Calculated properties

Task: estimate the PBEsol result for orthorhombic Cr4N [No. 43].
Answer: near-Fermi-level density of states (DOS, window half-width ≈ 0.2 eV) 1.071 states/eV per atom, G_H 114.5 GPa, E_VRH 303.5 GPa, Hill-averaged Poisson ratio 0.325, isotropic aggregate V_P 7.814 km s⁻¹ and polycrystalline shear wave velocity 3.981 km s⁻¹

Q: What does WC give for a Co_Rh center (site 2 of 2) in monoclinic BaRh2Si2 [No. 14] (12.5% Co)?
A: The near-Fermi-level density of states (DOS, window half-width ≈ 0.4 eV) is 0.357 states/eV per atom.